DFT results

[LAK ΔSCF on r²SCAN geometries] amorphous InGaZnO_x (In/Ga/Zn molar ratio 2/1/3), O atom (neighbours Ga at 1.95 Å (which has 5 O), Zn at 2.11 Å (3 O), In at 2.34 Å (5 O), In at 2.36 Å (6 O), In at 2.46 Å (5 O); 2.1 Å from the defect) at an O vacancy (charge 0; the missing O was bonded to 2 In and 1 Zn; nearest metals Zn at 1.3 Å, In at 2.1 Å, In at 2.2 Å, Ga at 2.9 Å and Ga at 3.0 Å) (remark: not checked against measurements; a learned potential made the glass): O 1s core-level binding energy shift relative to the O average in the defect-free film = 0.11 eV
[harmonic transition-state theory on r²SCAN+rVV10//rev-vdW-DF2] reaction HCl* → Cl* + H* on Si-terminated NiSi2(111) precovered with 5.2 Cl per nm², slab cell with a surface area of 1.15 nm² (remark: the same calculation in rev-vdW-DF2 missed its lab check on clean surfaces' barriers): log10 k_fwd (s⁻¹) at 200 °C = 9.4, log10 k_fwd (s⁻¹) at 300 °C = 9.9, log10 k_fwd (s⁻¹) at 400 °C = 10.3, log10(k_rev/s⁻¹) at 300 °C, per site at unit coverages = 0.9
[HISS] monoclinic HfO2 (No. 14), defect pair of an oxygen vacancy defect and a substitutional lutetium impurity at the hafnium site (Vac_O–Lu_Hf), O site with Hf coordination number 3 and average bond distance 2.08 Å, supercell moment 0 μB for charge +1, 1 μB for charge 0, metastable atomic arrangement for charge 0 (remark: the host also self-traps holes; such values missed their lab check): vertical PL energy, valence band hole captured by the defect at q = 0 = 3.19 eV, vertical absorption energy for exciting a valence band electron to the defect at charge +1 = 6.00 eV
[GGA-PBEsol] Co (No. 194), (0001) cleavage through a layer of substitutional Bi on Co sites, bismuth sheet concentration 4.78/nm², equivalent to 1 in every 4 primitive planar cells, neutral supercell, split at an interlayer distance of 1.98 Å: energy per unit area to pull the two half-crystals rigidly apart by 0.25 Å = 0.320 J m⁻², energy per unit area to pull the two half-crystals rigidly apart by 0.45 Å = 0.812 J m⁻², energy per unit area to pull the two half-crystals rigidly apart by 0.51 Å = 0.971 J m⁻², energy per unit area to pull the two half-crystals rigidly apart by 0.65 Å = 1.338 J m⁻², energy per unit area to pull the two half-crystals rigidly apart by 0.9 Å = 1.930 J m⁻², energy per unit area to pull the two half-crystals rigidly apart by 1.4 Å = 2.780 J m⁻²